Relaxed structures from a DFT study of As on Si's site at the C core of the basal 90° Shockley partial in SiC (P63mc)

They can include metastable forms and reference structures, such as a clean host or a free molecule. Learned potentials proposed many of the starting structures, and made any amorphous part.

The defect in the dipole's cell (AsC448Si447, charge +1), relaxed in r2SCAN:
896
Lattice="19.5304 -20.1947 -1.4829 17.7455 20.1947 1.5496 0 0 12.3107" pbc="T T T"
Si 5.338 -2.239 -0.066
C 19.095 -17.972 -0.021
Si 20.889 -17.345 -0.016
C 20.977 -15.452 0.004
C 15.685 -15.428 -0.009
Si 17.458 -14.805 0
Si 22.766 -14.823 0.013
C 17.498 -12.913 0.018
C 22.811 -12.92 0.032
Si 15.735 -12.283 0.016
Si 21.038 -12.287 0.028
C 10.429 -10.413 0.026
C 15.739 -10.405 0.031
C 21.053 -10.393 0.041
Si 13.967 -9.791 0.032
Si 19.274 -9.765 0.039
C 8.653 -7.942 0.017
C 13.95 -7.914 0.047
Si 10.427 -7.359 0.045
Si 15.709 -7.279 0.049
C 31.813 -5.319 0.03
Si 6.951 -4.818 -0.004
Si 28.181 -4.575 0.035
C 7.039 -2.923 -0.032
C 33.734 -2.814 0.001
C 28.17 -2.602 0
Si 31.966 -2.152 -0.019
Si 13.56 0.241 0.048
Si 26.38 -12.305 0.051
C 26.397 -10.392 0.054
Si 24.617 -9.744 0.051
C 19.255 -7.869 0.053
C 24.617 -7.829 0.062
C 29.973 -7.826 0.052
Si 21.027 -7.234 0.06
Si 26.4 -7.175 0.065
C 10.433 -5.506 0.073
C 15.668 -5.4 0.063
C 20.976 -5.342 0.076
C 26.386 -5.255 0.077
Si 12.189 -4.89 0.055
Si 17.415 -4.744 0.07
Si 22.744 -4.694 0.086
C 12.2 -3.053 0.066
C 17.314 -2.851 0.083
C 22.628 -2.8 0.113
Si 15.534 -2.248 0.079
Si 20.804 -2.19 0.102
Si 26.227 -2.074 0.126
C 15.34 -0.358 0.08
C 20.582 -0.307 0.119
Si 18.78 0.317 0.1
Si 10.516 -2.42 0.186
Si 24.047 0.37 0.184
C 25.84 -0.219 0.293
C 11.062 -0.573 0.652
C 29.619 -0.195 1.303
C 12.546 -0.53 1.411
C 8.084 -0.41 1.379
C 2.906 -0.316 1.435
Si 4.714 0.301 1.407
Si 31.408 0.384 1.428
Si 18.237 -17.336 1.519
C 18.323 -15.445 1.537
Si 14.829 -14.781 1.533
Si 20.103 -14.814 1.545
Si 7.776 -7.334 1.549
C 7.797 -5.467 1.54
C 4.436 -2.866 1.478
C 30.999 -2.76 1.533
Si 7.901 -2.334 1.505
Si 2.705 -2.213 1.474
Si 34.667 -2.188 1.534
Si 29.209 -2.051 1.5
C 34.874 -0.294 1.497
Si 36.674 0.331 1.515
C 4.915 2.188 1.462
C 31.581 2.273 1.502
Si 6.741 2.789 1.476
Si 33.354 2.879 1.519
Si 28.162 3.021 1.524
C 6.803 4.689 1.512
C 28.174 4.87 1.541
Si 29.944 5.449 1.541
C 12.204 9.773 1.548
Si 10.428 10.439 1.543
Si 15.775 10.403 1.55
C 15.801 12.305 1.533
C 21.108 12.292 1.543
Si 17.585 12.93 1.533
Si 22.88 12.901 1.547
Si 12.242 12.973 1.529
C 17.646 14.823 1.516
C 22.925 14.785 1.532
Si 14.099 15.483 1.509
Si 19.436 15.452 1.516
C 19.554 17.35 1.491
Si 17.807 17.994 1.485
C 23.646 -15.467 1.552
C 14.855 -12.898 1.552
C 20.149 -12.916 1.563
C 25.482 -12.938 1.586
Si 13.089 -12.276 1.552
Si 18.381 -12.288 1.56
Si 23.706 -12.29 1.576
C 13.088 -10.41 1.568
C 18.391 -10.4 1.575
C 23.724 -10.387 1.586
Si 11.314 -9.809 1.569
Si 16.617 -9.775 1.574
Si 21.941 -9.755 1.584
Si 27.289 -9.743 1.596
C 11.307 -7.945 1.583
C 16.596 -7.887 1.59
C 21.931 -7.852 1.597
C 27.297 -7.817 1.6
Si 13.067 -7.32 1.594
Si 18.359 -7.252 1.595
Si 23.709 -7.209 1.603
Si 29.08 -7.17 1.589
C 13.043 -5.451 1.615
C 18.307 -5.364 1.611
C 23.67 -5.31 1.62
C 29.094 -5.236 1.576
Si 9.558 -4.884 1.599
Si 14.785 -4.793 1.607
Si 20.064 -4.719 1.618
Si 30.925 -4.661 1.565
Si 25.449 -4.644 1.626
C 14.713 -2.909 1.618
C 19.946 -2.825 1.638
Si 12.95 -2.365 1.598
Si 18.142 -2.211 1.631
C 17.926 -0.325 1.641
Si 16.115 0.293 1.631
C 10.327 2.137 1.649
C 15.932 2.185 1.615
C 21.247 2.229 1.629
C 26.426 2.392 1.633
Si 12.255 2.706 1.602
Si 17.698 2.83 1.615
Si 22.985 2.878 1.635
C 12.195 4.626 1.58
C 17.607 4.718 1.596
C 22.918 4.763 1.605
Si 8.605 5.306 1.561
Si 13.999 5.305 1.584
Si 19.374 5.363 1.597
Si 24.661 5.435 1.594
C 8.628 7.227 1.554
C 13.978 7.219 1.569
C 19.335 7.256 1.579
C 24.641 7.306 1.578
C 29.951 7.319 1.56
Si 12.197 7.861 1.562
Si 17.554 7.874 1.573
Si 22.868 7.9 1.579
Si 28.178 7.922 1.564
C 17.549 9.767 1.557
C 22.859 9.775 1.567
Si 21.091 10.402 1.56
Si 26.398 10.386 1.571
C 9.588 -3.013 1.651
C 25.355 -2.745 1.662
Si 23.492 -2.156 1.658
C 23.22 -0.278 1.708
Si 21.421 0.338 1.664
As 9.849 0.225 1.831
Si 26.622 0.546 1.875
Si 28.83 0.548 2.805
Si 7.24 0.246 2.928
C 7.01 -2.962 3.027
Si 5.308 -2.258 3.021
C 5.483 -0.355 2.97
C 32.234 -0.265 2.981
Si 2.051 0.321 2.989
Si 34.03 0.346 3.031
C 7.6 2.127 3.041
C 2.226 2.212 3.006
C 29.004 2.395 3.042
Si 4.032 2.833 3.011
Si 30.762 2.942 3.048
C 16.894 17.361 3.029
C 19.094 -17.973 3.059
Si 20.888 -17.345 3.066
C 20.976 -15.452 3.083
C 15.684 -15.428 3.069
Si 17.457 -14.805 3.077
Si 22.765 -14.823 3.094
C 17.497 -12.913 3.095
C 22.811 -12.919 3.11
Si 15.735 -12.283 3.094
Si 21.037 -12.287 3.106
Si 26.38 -12.304 3.132
C 10.428 -10.412 3.104
C 15.738 -10.404 3.11
C 21.052 -10.393 3.119
C 26.397 -10.391 3.133
Si 13.966 -9.789 3.112
Si 19.274 -9.765 3.117
Si 24.617 -9.744 3.129
C 8.652 -7.939 3.092
C 13.95 -7.913 3.129
C 19.256 -7.869 3.131
C 24.617 -7.829 3.14
C 29.973 -7.826 3.129
Si 10.423 -7.346 3.116
Si 15.707 -7.275 3.133
Si 21.027 -7.233 3.138
Si 26.401 -7.176 3.142
C 10.415 -5.485 3.139
C 31.814 -5.319 3.107
Si 6.938 -4.84 3.065
Si 12.151 -4.826 3.146
Si 28.181 -4.575 3.112
C 33.735 -2.814 3.079
C 28.171 -2.602 3.077
Si 31.966 -2.152 3.059
C 15.173 -0.359 3.133
Si 13.281 0.229 3.114
C 13.186 2.125 3.135
C 34.2 2.236 3.056
Si 14.99 2.788 3.138
C 9.493 4.654 3.13
C 14.912 4.684 3.126
C 20.271 4.736 3.14
C 25.542 4.835 3.133
C 30.808 4.815 3.075
Si 5.914 5.345 3.055
Si 11.302 5.289 3.12
Si 16.695 5.339 3.128
Si 22.027 5.384 3.139
Si 27.297 5.468 3.091
C 11.302 7.211 3.101
C 16.661 7.24 3.112
C 21.993 7.271 3.12
C 27.293 7.33 3.101
Si 9.524 7.869 3.095
Si 14.876 7.862 3.105
Si 20.217 7.884 3.115
Si 25.518 7.918 3.114
C 9.535 9.789 3.083
C 14.878 9.763 3.089
C 20.208 9.769 3.1
C 25.512 9.781 3.11
Si 13.103 10.413 3.084
Si 18.438 10.402 3.092
Si 23.741 10.395 3.104
C 13.127 12.324 3.07
C 18.46 12.299 3.075
C 23.748 12.274 3.09
Si 14.92 12.941 3.068
Si 20.236 12.921 3.077
C 14.976 14.838 3.051
C 20.293 14.811 3.06
Si 22.072 15.429 3.062
Si 16.778 15.463 3.051
C 15.66 -5.393 3.151
C 20.975 -5.342 3.154
C 26.386 -5.255 3.154
Si 17.405 -4.738 3.151
Si 22.744 -4.693 3.164
C 12.096 -2.922 3.162
C 17.286 -2.843 3.166
C 22.627 -2.799 3.191
Si 10.322 -2.403 3.249
Si 15.489 -2.24 3.162
Si 20.802 -2.189 3.18
Si 26.228 -2.074 3.204
C 20.577 -0.305 3.196
Si 18.771 0.318 3.176
C 18.601 2.21 3.156
C 23.864 2.262 3.18
Si 9.452 2.755 3.189
Si 20.354 2.85 3.162
Si 25.567 2.973 3.169
Si 24.049 0.371 3.261
C 25.842 -0.219 3.37
C 9.723 -0.582 3.637
C 8.212 -0.559 4.268
C 29.619 -0.195 4.38
C 2.885 -0.318 4.537
Si 4.68 0.302 4.526
Si 31.408 0.384 4.506
C 17.994 19.889 4.539
Si 18.236 -17.335 4.598
C 23.643 -15.464 4.634
C 18.322 -15.444 4.615
Si 14.828 -14.78 4.61
Si 20.102 -14.813 4.623
C 14.854 -12.898 4.63
C 20.148 -12.915 4.64
Si 13.088 -12.275 4.63
Si 18.38 -12.287 4.638
C 13.086 -10.408 4.645
Si 11.313 -9.804 4.644
Si 7.77 -7.342 4.628
C 7.784 -5.48 4.618
Si 30.925 -4.661 4.643
C 4.429 -2.877 4.567
C 30.999 -2.76 4.61
Si 7.864 -2.399 4.573
Si 2.7 -2.216 4.561
Si 34.667 -2.188 4.613
Si 29.209 -2.051 4.577
C 34.874 -0.294 4.577
Si 36.673 0.331 4.597
C 4.9 2.192 4.555
C 31.581 2.273 4.579
Si 6.726 2.796 4.579
Si 33.354 2.879 4.596
Si 28.162 3.021 4.602
C 6.798 4.694 4.601
C 28.174 4.87 4.619
Si 29.944 5.449 4.619
C 8.627 7.23 4.638
C 13.985 7.229 4.647
C 29.951 7.319 4.638
Si 12.199 7.86 4.639
Si 17.553 7.874 4.649
Si 28.178 7.923 4.642
C 12.204 9.773 4.625
C 17.548 9.766 4.632
C 22.858 9.773 4.643
Si 10.428 10.439 4.621
Si 15.774 10.402 4.626
Si 21.089 10.399 4.636
Si 26.399 10.387 4.648
C 15.8 12.305 4.609
C 21.103 12.288 4.62
Si 17.584 12.929 4.61
Si 22.874 12.894 4.625
Si 12.242 12.973 4.606
C 17.645 14.823 4.594
C 22.913 14.774 4.609
Si 14.099 15.483 4.586
Si 19.434 15.451 4.595
C 19.552 17.35 4.571
Si 17.805 17.993 4.565
C 25.481 -12.937 4.666
Si 23.705 -12.289 4.655
C 18.39 -10.399 4.652
C 23.724 -10.386 4.664
Si 16.616 -9.774 4.652
Si 21.942 -9.754 4.661
Si 27.29 -9.743 4.674
C 11.303 -7.937 4.656
C 16.596 -7.885 4.668
C 21.932 -7.852 4.674
C 27.297 -7.817 4.678
Si 13.06 -7.304 4.664
Si 18.359 -7.25 4.672
Si 23.71 -7.208 4.681
Si 29.081 -7.169 4.667
C 13.025 -5.426 4.683
C 18.305 -5.361 4.687
C 23.67 -5.31 4.697
C 29.094 -5.236 4.654
Si 9.548 -4.909 4.691
Si 14.763 -4.764 4.687
Si 20.062 -4.717 4.695
Si 25.45 -4.644 4.703
C 14.655 -2.868 4.702
C 19.94 -2.823 4.713
C 25.355 -2.745 4.739
Si 12.869 -2.272 4.722
Si 18.131 -2.207 4.703
Si 23.493 -2.156 4.734
C 17.894 -0.322 4.699
Si 16.061 0.294 4.685
Si 21.423 0.339 4.737
C 10.472 2.099 4.723
C 15.914 2.187 4.679
C 21.247 2.23 4.705
C 26.426 2.392 4.711
Si 12.278 2.76 4.689
Si 17.688 2.828 4.685
Si 22.985 2.879 4.712
C 12.222 4.661 4.66
C 17.603 4.717 4.67
C 22.918 4.764 4.681
Si 8.603 5.31 4.657
Si 14.01 5.321 4.662
Si 19.372 5.362 4.673
Si 24.661 5.435 4.671
C 19.334 7.255 4.656
C 24.641 7.306 4.656
Si 22.867 7.899 4.656
C 9.555 -3.07 4.761
C 12.517 -0.39 4.753
C 23.221 -0.278 4.784
Si 10.668 0.213 4.986
Si 26.623 0.547 4.952
Si 7.456 0.216 5.91
Si 28.83 0.549 5.883
C 5.596 -0.355 6.009
C 19.092 -17.971 6.138
Si 20.885 -17.343 6.145
C 15.684 -15.428 6.146
C 7.008 -2.976 6.122
Si 5.325 -2.252 6.096
Si 31.966 -2.152 6.137
C 32.233 -0.265 6.06
Si 2.046 0.323 6.079
Si 34.029 0.346 6.11
C 7.662 2.114 6.089
C 2.223 2.214 6.09
C 34.199 2.236 6.134
C 29.004 2.395 6.12
Si 4.029 2.836 6.096
Si 30.762 2.942 6.125
Si 5.913 5.347 6.138
C 13.127 12.325 6.148
Si 14.92 12.941 6.146
C 14.977 14.838 6.129
C 20.29 14.807 6.139
Si 22.068 15.421 6.144
Si 16.778 15.463 6.129
C 16.894 17.361 6.109
C 20.974 -15.45 6.161
Si 17.456 -14.805 6.155
Si 22.763 -14.82 6.171
C 17.497 -12.912 6.173
C 22.809 -12.918 6.188
Si 15.733 -12.282 6.171
Si 21.036 -12.286 6.183
Si 26.384 -12.306 6.209
C 10.429 -10.41 6.181
C 15.736 -10.403 6.186
C 21.052 -10.392 6.196
C 26.398 -10.392 6.21
Si 13.964 -9.785 6.186
Si 19.274 -9.764 6.194
Si 24.618 -9.744 6.206
C 8.65 -7.942 6.172
C 13.946 -7.905 6.2
C 19.257 -7.869 6.207
C 24.618 -7.829 6.217
C 29.974 -7.824 6.207
Si 10.424 -7.352 6.199
Si 15.704 -7.269 6.205
Si 21.028 -7.233 6.214
Si 26.401 -7.175 6.22
C 10.418 -5.499 6.225
C 15.655 -5.384 6.221
C 20.976 -5.341 6.229
C 26.387 -5.255 6.232
C 31.814 -5.319 6.185
Si 6.936 -4.85 6.151
Si 12.149 -4.824 6.229
Si 17.403 -4.735 6.226
Si 22.744 -4.693 6.24
Si 28.182 -4.575 6.19
C 17.286 -2.841 6.24
C 33.735 -2.814 6.157
C 28.171 -2.602 6.155
Si 15.491 -2.23 6.24
C 15.242 -0.344 6.244
Si 18.767 0.319 6.237
C 13.23 2.163 6.229
C 18.598 2.211 6.226
Si 9.524 2.702 6.236
Si 15.011 2.811 6.221
Si 20.353 2.851 6.236
Si 25.566 2.973 6.247
C 9.515 4.631 6.202
C 14.927 4.702 6.204
C 20.27 4.737 6.216
C 25.541 4.835 6.211
C 30.808 4.815 6.152
Si 11.312 5.295 6.199
Si 16.704 5.348 6.206
Si 22.027 5.384 6.216
Si 27.297 5.468 6.168
C 11.305 7.217 6.18
C 16.667 7.247 6.191
C 21.993 7.271 6.197
C 27.292 7.33 6.179
Si 9.527 7.871 6.175
Si 14.881 7.868 6.183
Si 20.217 7.884 6.192
Si 25.518 7.917 6.191
C 9.536 9.791 6.162
C 14.88 9.767 6.167
C 20.207 9.768 6.177
C 25.512 9.781 6.187
Si 13.104 10.414 6.162
Si 18.437 10.401 6.169
Si 23.739 10.391 6.181
C 18.458 12.297 6.153
C 23.743 12.267 6.168
Si 20.234 12.918 6.155
C 12.091 -2.936 6.261
C 22.627 -2.799 6.266
Si 10.329 -2.401 6.332
Si 20.802 -2.188 6.252
Si 26.228 -2.074 6.281
C 20.575 -0.305 6.263
Si 13.416 0.272 6.267
Si 24.049 0.371 6.337
C 23.864 2.262 6.257
C 25.842 -0.219 6.447
C 9.896 -0.564 6.647
C 8.316 -0.546 7.328
C 29.618 -0.195 7.458
C 4.443 -2.87 7.646
Si 7.901 -2.382 7.643
Si 2.713 -2.213 7.638
C 2.927 -0.316 7.604
Si 4.753 0.298 7.576
Si 31.407 0.384 7.584
C 4.927 2.189 7.623
Si 6.764 2.776 7.635
Si 17.805 17.993 7.647
C 17.991 19.889 7.625
Si 18.234 -17.334 7.676
C 23.646 -15.466 7.705
C 18.321 -15.443 7.693
Si 14.828 -14.78 7.688
Si 20.101 -14.811 7.701
C 14.854 -12.898 7.707
C 20.148 -12.914 7.718
C 25.482 -12.938 7.74
Si 13.089 -12.276 7.707
Si 18.38 -12.287 7.715
Si 23.706 -12.29 7.731
C 13.087 -10.409 7.72
C 18.39 -10.399 7.729
C 23.724 -10.387 7.742
Si 11.314 -9.805 7.723
Si 16.616 -9.773 7.727
Si 21.942 -9.754 7.739
C 11.305 -7.94 7.737
C 16.597 -7.885 7.74
Si 7.771 -7.342 7.708
Si 13.063 -7.307 7.741
Si 18.36 -7.25 7.746
Si 29.081 -7.169 7.745
C 7.789 -5.482 7.701
C 29.094 -5.236 7.731
Si 30.925 -4.661 7.721
C 30.998 -2.76 7.688
Si 34.666 -2.188 7.692
Si 29.208 -2.051 7.655
C 34.872 -0.294 7.656
Si 36.67 0.332 7.677
C 31.581 2.273 7.657
Si 33.353 2.879 7.674
Si 28.162 3.021 7.68
C 6.81 4.683 7.671
C 12.234 4.67 7.742
C 17.612 4.724 7.749
C 28.174 4.87 7.696
Si 8.618 5.293 7.725
Si 14.019 5.33 7.74
Si 24.66 5.435 7.748
Si 29.944 5.449 7.696
C 8.631 7.222 7.713
C 13.989 7.236 7.725
C 19.337 7.258 7.734
C 24.641 7.306 7.733
C 29.95 7.319 7.715
Si 12.202 7.864 7.717
Si 17.557 7.878 7.727
Si 22.867 7.898 7.734
Si 28.178 7.924 7.719
C 12.205 9.776 7.703
C 17.549 9.769 7.711
C 22.857 9.772 7.722
Si 10.429 10.441 7.699
Si 15.775 10.405 7.704
Si 21.088 10.398 7.715
Si 26.398 10.386 7.726
C 15.8 12.306 7.688
C 21.102 12.286 7.698
Si 17.585 12.929 7.689
Si 22.873 12.89 7.704
Si 12.243 12.974 7.684
C 17.645 14.822 7.673
C 22.911 14.767 7.689
Si 14.099 15.483 7.664
Si 19.435 15.45 7.675
C 19.552 17.348 7.655
Si 27.29 -9.742 7.751
C 21.932 -7.852 7.751
C 27.297 -7.816 7.756
Si 23.71 -7.208 7.758
C 13.033 -5.432 7.758
C 18.308 -5.362 7.76
C 23.67 -5.31 7.774
Si 9.553 -4.908 7.773
Si 14.768 -4.765 7.763
Si 20.065 -4.718 7.77
Si 25.45 -4.644 7.78
C 14.671 -2.87 7.78
C 19.949 -2.825 7.787
C 25.355 -2.745 7.816
Si 12.892 -2.269 7.8
Si 18.146 -2.208 7.775
Si 23.493 -2.156 7.81
C 12.603 -0.382 7.847
C 17.938 -0.322 7.776
Si 16.135 0.303 7.765
Si 21.421 0.338 7.81
C 10.512 2.089 7.81
C 15.938 2.196 7.76
C 21.245 2.23 7.781
C 26.426 2.392 7.788
Si 12.308 2.771 7.774
Si 17.702 2.836 7.764
Si 22.984 2.879 7.788
C 22.917 4.764 7.759
Si 19.377 5.365 7.751
C 9.574 -3.072 7.852
C 23.22 -0.278 7.859
Si 26.621 0.546 8.031
Si 10.739 0.197 8.071
Si 7.519 0.217 8.992
Si 28.829 0.548 8.961
C 5.64 -0.352 9.086
C 32.232 -0.265 9.137
Si 2.064 0.323 9.144
C 19.094 -17.971 9.212
Si 20.888 -17.343 9.217
C 20.976 -15.45 9.237
C 15.684 -15.428 9.224
Si 17.457 -14.805 9.233
Si 22.765 -14.822 9.245
Si 15.735 -12.283 9.249
Si 6.95 -4.834 9.23
C 7.04 -2.955 9.206
C 33.734 -2.814 9.235
C 28.17 -2.601 9.233
Si 5.348 -2.246 9.173
Si 31.965 -2.151 9.215
Si 34.027 0.347 9.187
C 7.686 2.114 9.163
C 2.23 2.215 9.161
C 34.197 2.237 9.212
C 29.003 2.395 9.197
Si 4.039 2.833 9.161
Si 30.762 2.942 9.203
C 30.807 4.815 9.23
Si 5.916 5.344 9.205
Si 27.297 5.468 9.246
Si 9.528 7.873 9.248
C 9.536 9.792 9.238
C 14.881 9.769 9.246
Si 13.104 10.415 9.24
Si 18.438 10.402 9.249
C 13.127 12.326 9.226
C 18.459 12.299 9.231
C 23.744 12.267 9.247
Si 14.92 12.942 9.224
Si 20.236 12.919 9.234
C 14.977 14.838 9.207
C 20.294 14.809 9.218
Si 22.074 15.426 9.222
Si 16.778 15.463 9.208
C 16.893 17.36 9.188
C 17.498 -12.913 9.251
C 22.811 -12.919 9.265
Si 21.037 -12.286 9.261
Si 26.382 -12.305 9.283
C 10.429 -10.412 9.259
C 15.739 -10.405 9.263
C 21.053 -10.392 9.274
C 26.397 -10.392 9.287
Si 13.967 -9.791 9.261
Si 19.274 -9.765 9.271
Si 24.617 -9.744 9.284
C 8.653 -7.94 9.252
C 13.953 -7.917 9.271
C 19.256 -7.869 9.284
C 24.617 -7.829 9.295
C 29.973 -7.825 9.285
Si 10.426 -7.352 9.279
Si 15.708 -7.274 9.279
Si 21.028 -7.233 9.291
Si 26.401 -7.175 9.297
C 10.424 -5.496 9.309
C 15.666 -5.391 9.292
C 20.977 -5.342 9.306
C 26.386 -5.255 9.31
C 31.813 -5.319 9.263
Si 12.161 -4.835 9.302
Si 17.413 -4.739 9.3
Si 22.745 -4.693 9.318
Si 28.181 -4.575 9.268
C 12.116 -2.948 9.333
C 17.309 -2.846 9.312
C 22.63 -2.8 9.344
Si 15.527 -2.232 9.307
Si 20.807 -2.19 9.33
C 15.323 -0.344 9.307
C 20.587 -0.306 9.345
Si 13.525 0.273 9.312
Si 18.787 0.319 9.32
C 13.26 2.166 9.311
C 18.604 2.212 9.309
C 23.862 2.262 9.335
Si 9.552 2.692 9.308
Si 15.031 2.819 9.301
Si 20.356 2.852 9.316
Si 25.566 2.973 9.325
C 9.526 4.627 9.279
C 14.937 4.708 9.283
C 20.272 4.738 9.295
C 25.541 4.835 9.288
Si 11.318 5.299 9.274
Si 16.711 5.353 9.284
Si 22.028 5.384 9.295
C 11.307 7.22 9.258
C 16.67 7.25 9.269
C 21.994 7.271 9.277
C 27.292 7.33 9.256
Si 14.884 7.871 9.261
Si 20.218 7.885 9.272
Si 25.518 7.917 9.269
C 20.208 9.769 9.256
C 25.512 9.781 9.266
Si 23.739 10.392 9.26
Si 10.362 -2.398 9.416
Si 26.227 -2.074 9.359
Si 24.045 0.371 9.415
C 25.839 -0.219 9.525
C 9.975 -0.558 9.802
C 8.378 -0.523 10.45
C 29.618 -0.195 10.536
Si 4.757 0.301 10.639
C 4.447 -2.866 10.717
Si 7.935 -2.358 10.734
Si 2.715 -2.211 10.71
Si 29.208 -2.051 10.733
C 2.931 -0.315 10.674
C 34.874 -0.294 10.731
Si 36.673 0.332 10.748
Si 31.406 0.384 10.662
C 4.926 2.191 10.691
C 31.58 2.273 10.735
Si 6.756 2.786 10.693
C 6.808 4.688 10.74
Si 14.099 15.483 10.742
C 19.556 17.35 10.729
Si 17.808 17.994 10.722
C 18.001 19.89 10.696
Si 18.236 -17.335 10.752
C 23.647 -15.467 10.782
C 18.323 -15.444 10.77
Si 14.828 -14.78 10.766
Si 20.103 -14.813 10.778
C 14.855 -12.898 10.785
C 20.149 -12.915 10.796
C 25.483 -12.939 10.817
Si 13.09 -12.276 10.785
Si 18.381 -12.288 10.793
Si 23.706 -12.29 10.808
C 13.089 -10.41 10.799
C 18.391 -10.4 10.807
C 23.724 -10.387 10.819
Si 11.315 -9.809 10.801
Si 16.617 -9.776 10.805
Si 21.942 -9.755 10.816
Si 27.29 -9.743 10.829
C 11.309 -7.945 10.814
C 16.597 -7.888 10.818
C 21.931 -7.852 10.829
C 27.297 -7.817 10.833
Si 7.776 -7.332 10.786
Si 13.071 -7.325 10.811
Si 18.361 -7.252 10.825
Si 23.709 -7.208 10.836
Si 29.08 -7.169 10.822
C 7.8 -5.463 10.782
C 13.052 -5.463 10.821
C 18.31 -5.365 10.839
C 29.094 -5.236 10.809
Si 14.785 -4.782 10.835
Si 20.067 -4.719 10.848
Si 30.925 -4.661 10.798
C 14.716 -2.89 10.845
C 30.998 -2.76 10.766
Si 34.666 -2.188 10.768
C 12.767 -0.409 10.838
Si 16.16 0.299 10.847
C 15.941 2.192 10.847
Si 12.326 2.78 10.849
Si 17.705 2.835 10.847
Si 33.353 2.879 10.752
Si 28.161 3.021 10.757
C 12.24 4.674 10.819
C 17.612 4.723 10.829
C 22.917 4.763 10.838
C 28.174 4.87 10.774
Si 8.612 5.307 10.787
Si 14.023 5.332 10.817
Si 19.378 5.365 10.831
Si 24.661 5.434 10.827
Si 29.944 5.449 10.774
C 8.629 7.23 10.785
C 13.99 7.236 10.802
C 19.337 7.258 10.813
C 24.641 7.306 10.812
C 29.951 7.319 10.793
Si 12.202 7.864 10.795
Si 17.556 7.878 10.807
Si 22.868 7.899 10.813
Si 28.178 7.923 10.797
C 12.205 9.776 10.781
C 17.55 9.769 10.791
C 22.858 9.773 10.801
Si 10.429 10.441 10.776
Si 15.775 10.404 10.784
Si 21.09 10.4 10.793
Si 26.399 10.387 10.805
C 15.801 12.306 10.767
C 21.105 12.289 10.777
Si 17.585 12.93 10.767
Si 22.878 12.896 10.781
Si 12.242 12.974 10.762
C 17.647 14.823 10.75
C 22.922 14.776 10.767
Si 19.437 15.452 10.751
C 23.67 -5.31 10.853
Si 9.57 -4.894 10.859
Si 25.449 -4.644 10.859
C 19.954 -2.827 10.866
C 25.355 -2.745 10.894
Si 12.954 -2.306 10.851
Si 18.154 -2.211 10.855
Si 23.493 -2.156 10.89
C 17.954 -0.325 10.86
C 23.22 -0.279 10.94
Si 21.421 0.337 10.894
C 10.542 2.084 10.906
C 21.246 2.229 10.861
C 26.425 2.391 10.866
Si 22.984 2.878 10.868
C 9.615 -3.042 10.954
Si 11.015 0.204 11.121
Si 26.62 0.546 11.108
Si 28.829 0.548 12.039
Si 7.483 0.253 12.076
C 5.62 -0.346 12.161
C 32.233 -0.265 12.214
Si 2.056 0.323 12.213
C 7.658 2.141 12.229
C 2.229 2.214 12.235
Si 4.038 2.833 12.234
Si 34.03 0.347 12.263
C 34.199 2.237 12.289
C 29.003 2.395 12.275
Si 9.494 2.746 12.335
Si 30.762 2.942 12.281
C 9.508 4.652 12.339
C 30.807 4.815 12.308
Si 5.916 5.344 12.28
Si 11.308 5.297 12.346
Si 27.297 5.468 12.324
C 11.305 7.217 12.335
C 16.666 7.245 12.347
C 27.293 7.33 12.334
Si 9.525 7.871 12.325
Si 14.879 7.865 12.341
Si 20.218 7.885 12.35
Si 25.518 7.917 12.347
C 9.535 9.79 12.316
C 14.879 9.765 12.326
C 20.208 9.77 12.334
C 25.512 9.78 12.344
Si 13.104 10.414 12.318
Si 18.438 10.403 12.327
Si 23.741 10.395 12.337
C 13.127 12.325 12.304
C 18.461 12.299 12.309
C 23.749 12.274 12.324
Si 14.92 12.942 12.302
Si 20.238 12.921 12.311
C 14.976 14.838 12.285
C 20.296 14.812 12.294
Si 22.077 15.431 12.296
Si 16.778 15.463 12.284
C 16.893 17.361 12.262
C 13.243 2.132 12.392
C 18.603 2.21 12.392
C 23.863 2.262 12.413
Si 15.021 2.808 12.385
Si 20.356 2.85 12.396
Si 25.566 2.973 12.403
C 14.926 4.697 12.362
C 20.272 4.737 12.374
C 25.541 4.835 12.366
Si 16.705 5.347 12.364
Si 22.028 5.384 12.373
C 21.994 7.271 12.354
C 17.997 19.89 13.769
